First-principles data

Calculations on the transition state for protolytic elimination of HF from TiF4 + (CH3)2NNH2 to form Ti(CH3N(CH3)NH)F3 in the gas phase (reaction path with 2S+1 = 1) with ωB97X-D3(BJ) yield a forming H–F bond length of 1.06 Å and a Mayer bond order of the forming H-F bond of 0.64.
Calculations on the gas-phase reaction HF + cyclo[OSiH2OSiH2OSiH2] → HOSiH2OSiH2OSiH2F (second reactant: a molecular model of a siloxane ring of three Si; surface modeled: silica) with ωB97X-D3(BJ) yield a H···F separation in the product after cleavage of this bond of 2.06 Å, a MBO(H···F) for the cleaved bond in the product of 0.03, a new H–O bond length in the product of 0.97 Å, a MBO of the newly formed H–O bond in the product of 0.92, a new Si–F bond length in the product of 1.61 Å and a MBO of the newly formed Si–F bond in the product of 1.02.
With ωB97X-D3(BJ), we obtain for the HfF4 + HCOOH → Hf(HCOO)F3 + HF protolysis transition state in the gas phase (reaction path with 2S+1 = 1) a forming H–F bond length of 0.99 Å and a Mayer bond order of the forming H-F bond of 0.77.
With ωB97X-D3(BJ), we obtain for the transition state of the gas-phase protolysis WF6 + HN(CH3)2 → W(N(CH3)2)F5 + HF (singlet path) a forming H–F bond length of 1.01 Å and a Mayer bond order of the forming H-F bond of 0.74.
With ωB97X-D3(BJ), we obtain for the pre-reactive complex for the protonolysis reaction MoOF4 + HCOOH → MoO(HCOO)F3 + HF in the gas phase (multiplicity: singlet) a H-F bond distance (bond that forms during the reaction) of 1.73 Å and a Mayer bond order of the new H–F bond made by the reaction of 0.06.
Calculations on the transition state of the gas-phase reaction MoF6 + SiH3NHSiH3 → Mo(N(SiH3)2)F5 + HF (singlet path; second reactant: a molecular model of an imide bridge; surface modeled: silicon nitride) with ωB97X-D3(BJ) yield a forming H–F bond length of 1.06 Å and a Mayer bond order of the forming H-F bond of 0.65.
Calculations on the pre-reaction complex of the gas-phase silylation TaF5 + SiH2Cl2 → Ta(SiHCl2)F4 + HF (multiplicity: singlet) with ωB97X-D3(BJ) yield a H-F bond distance (bond that forms during the reaction) of 2.68 Å and a Mayer bond order of the new H–F bond made by the reaction of 0.00.
With ωB97X-D3(BJ), we obtain for the reactant complex of the gas-phase protolysis MoOF4 + N2H4 → MoO(NH2NH)F3 + HF (singlet) a H-F bond distance (bond that forms during the reaction) of 2.42 Å and a Mayer bond order of the new H–F bond made by the reaction of 0.00.
With ωB97X-V, we obtain for the MoF6 + HCOOH → Mo(HCOO)F5 + HF protolysis transition state in the gas phase (reaction path with 2S+1 = 1) a forming H–F bond length of 0.96 Å and a Mayer bond order of the forming H-F bond of 0.88.
With ωB97X-D3(BJ), we obtain for the HfF4 + HCl → HfClF3 + HF protolysis transition state in the gas phase (reaction path with 2S+1 = 1) a forming H–F bond length of 1.21 Å and a Mayer bond order of the forming H-F bond of 0.37.
Calculations on the prereactive complex (MoOF4 + SiF(OH)(OSiH3)2 → MoO(OSiF(OSiH3)2)F3 + HF, gas phase) (singlet; second reactant: a molecular model of a silanol beside a fluoride; surface modeled: silica) with ωB97X-D3(BJ) yield a H-F bond distance (bond that forms during the reaction) of 2.58 Å and a Mayer bond order of the new H–F bond made by the reaction of 0.00.
Calculations on the gas-phase reaction HF + cyclo[CH2SiH2CH2SiH2] → CH3SiH2CH2SiH2F (second reactant: a molecular model of a carbosilane ring of two Si; surface modeled: a low-k organosilicate) with ωB97X-D3(BJ) yield a H···F separation in the product after cleavage of this bond of 3.79 Å, a MBO(H···F) for the cleaved bond in the product of 0.00, a new H–C bond length in the product of 1.10 Å, a MBO of the newly formed H–C bond in the product of 0.93, a new Si–F bond length in the product of 1.61 Å and a MBO of the newly formed Si–F bond in the product of 1.04.
Calculations on the reactant complex of the gas-phase protolysis WF6 + (CH3)3CNH2 → W((CH3)3CNH)F5 + HF (singlet) with ωB97X-D3(BJ) yield a H-F bond distance (bond that forms during the reaction) of 2.25 Å and a Mayer bond order of the new H–F bond made by the reaction of 0.00.
Calculations on the product complex of the gas-phase silylation HfF4 + SiH2Cl2 → Hf(SiHCl2)F3 + HF (singlet) with ωB97X-D3(BJ) yield a H-F bond distance (bond that forms during the reaction) of 0.98 Å and a Mayer bond order of the new H–F bond made by the reaction of 0.78.
With ωB97X-D3(BJ), we obtain for the pre-reactive complex for the protonolysis reaction ZrF4 + CH3OH → Zr(CH3O)F3 + HF in the gas phase (multiplicity: singlet) a H-F bond distance (bond that forms during the reaction) of 2.53 Å and a Mayer bond order of the new H–F bond made by the reaction of 0.00.
With ωB97X-D3(BJ), we obtain for an intermediate along the protonolysis pathway IrF6(g) + HCl(g) → IrClF5(g) + HF(g) (quartet, whose only reacting bonds are the old Ir-F and the new H-F) a H-F bond distance (bond that forms during the reaction) of 1.00 Å and a Mayer bond order of the new H–F bond made by the reaction of 0.72.
With ωB97X-D3(BJ), we obtain for the gas-phase reaction MoOF4 + Si(OH)2(OSiH3)2 → MoO(OSi(OH)(OSiH3)2)F3 + HF (second reactant: a molecular model of a geminal silanol; surface modeled: silica) a new H–F bond length in the second product of 0.93 Å and a Mayer bond order (MBO) of the newly formed H–F bond in the second product of 0.97.
Calculations on the pre-reactive complex for the protonolysis reaction GaF3 + HCl → GaClF2 + HF in the gas phase (multiplicity: singlet) with ωB97X-D3(BJ) yield a H-F bond distance (bond that forms during the reaction) of 2.45 Å and a Mayer bond order of the new H–F bond made by the reaction of 0.00.
Calculations on the transition state for protolytic elimination of HF from WF6 + CH3CH(CH3)OH to form W(CH3CH(CH3)O)F5 in the gas phase (reaction path with 2S+1 = 1) with ωB97X-D3(BJ) yield a forming H–F bond length of 1.08 Å and a Mayer bond order of the forming H-F bond of 0.59.
Calculations on the transition state of the gas-phase protolysis GaF3 + HCl → GaClF2 + HF (singlet path) with ωB97X-D3(BJ) yield a forming H–F bond length of 1.35 Å and a Mayer bond order of the forming H-F bond of 0.25.
Calculations on the reactant complex of the gas-phase protolysis MoOF4 + CH3OH → MoO(CH3O)F3 + HF (singlet) with ωB97X-D3(BJ) yield a H-F bond distance (bond that forms during the reaction) of 2.43 Å and a Mayer bond order of the new H–F bond made by the reaction of 0.00.
With ωB97X-D3(BJ), we obtain for the transition state for protolytic elimination of HF from TaF5 + (CH3)3CNH2 to form Ta((CH3)3CNH)F4 in the gas phase (reaction path with 2S+1 = 1) a forming H–F bond length of 0.94 Å and a Mayer bond order of the forming H-F bond of 0.92.
With ωB97X-D3(BJ), we obtain for the pre-reactive complex for the protonolysis reaction HfF4 + HCOOH → Hf(HCOO)F3 + HF in the gas phase (multiplicity: singlet) a H-F bond distance (bond that forms during the reaction) of 1.63 Å and a Mayer bond order of the new H–F bond made by the reaction of 0.11.
Calculations on the gas-phase reaction MoOF4 + Si(OH)(CH3)(OSiH3)2 → MoO(OSi(CH3)(OSiH3)2)F3 + HF (second reactant: a molecular model of a silanol beside a methyl; surface modeled: a low-k organosilicate) with ωB97X-D3(BJ) yield a new H–F bond length in the second product of 0.93 Å and a Mayer bond order (MBO) of the newly formed H–F bond in the second product of 0.97.
With ωB97X-D3(BJ), we obtain for the transition state of the gas-phase reaction WF6 + Si(OOH)(OSiH3)3 → W(OOSi(OSiH3)3)F5 + HF (singlet path; second reactant: a molecular model of a hydroperoxide; surface modeled: silica) a forming H–F bond length of 1.05 Å and a Mayer bond order of the forming H-F bond of 0.64.
Calculations on the pre-reactive complex for the protonolysis reaction InF3 + HCl → InClF2 + HF in the gas phase (multiplicity: singlet) with ωB97X-D3(BJ) yield a H-F bond distance (bond that forms during the reaction) of 2.10 Å and a Mayer bond order of the new H–F bond made by the reaction of 0.03.
Calculations on the TS of the silylation TaF5(g) + SiH4(g) → Ta(SiH3)F4(g) + HF(g) (reaction path with 2S+1 = 1) with ωB97X-D3(BJ) yield a forming H–F bond length of 0.98 Å and a Mayer bond order of the forming H-F bond of 0.79.
With ωB97X-D3(BJ), we obtain for the RhF6 + HI → RhF5I + HF protolysis transition state in the gas phase (quartet path, step 2 of 2) a H-F bond distance (bond that forms during the reaction) of 0.95 Å and a Mayer bond order of the new H–F bond made by the reaction of 0.89.
Calculations on the NbF5 + HCl → NbClF4 + HF protolysis transition state in the gas phase (reaction path with 2S+1 = 1) with ωB97X-D3(BJ) yield a forming H–F bond length of 1.20 Å and a Mayer bond order of the forming H-F bond of 0.39.
With ωB97X-D3(BJ), we obtain for the transition state for protolytic elimination of HF from TiF4 + HN(CH3)2 to form Ti(N(CH3)2)F3 in the gas phase (reaction path with 2S+1 = 1) a forming H–F bond length of 0.99 Å and a Mayer bond order of the forming H-F bond of 0.79.
With ωB97X-D3(BJ), we obtain for the transition state of the gas-phase reaction MoOF4 + Si(OOH)(OSiH3)3 → MoO(OOSi(OSiH3)3)F3 + HF (singlet path; second reactant: a molecular model of a hydroperoxide; surface modeled: silica) (remark: another of the model's groups binds in the highest saddle, which may lie too low) a forming H–F bond length of 1.19 Å and a Mayer bond order of the forming H-F bond of 0.43.
Calculations on the encounter complex of MoF6 and (CH3)3CNH2 in the gas-phase protolysis yielding Mo((CH3)3CNH)F5 and HF (multiplicity: singlet) with ωB97X-D3(BJ) yield a H-F bond distance (bond that forms during the reaction) of 2.23 Å and a Mayer bond order of the new H–F bond made by the reaction of 0.00.